Simulation summary

When monoclinic NaBiTi2O6 (C2/m) ((100)-plane biaxial strain: +2%, cell clamped out of plane) is calculated with PBE, the energy relative to the unstrained cell is 6.398 meV/atom and the mean in-plane stress, positive in tension is 3.479 GPa.
We ran PW91 on cubic perovskite RbZnF3 (Pm-3m) (+0.5% isotropic strain within the (111) plane) (remark: doubtful) and found that its hole mass (harmonic mean over directions) is 1.191 m_e.
We ran rSCAN on trigonal PdTeSe (P3m1) (-1.5% isotropic strain within the (0001) plane) (remark: doubtful) and found that its mean Fermi velocity is 6.113 10⁵ m/s.
We ran LDA on cubic ZrOS (uniaxial strain ∥ [111]: -0.75%) and found that its calculated band gap is 2.3 eV.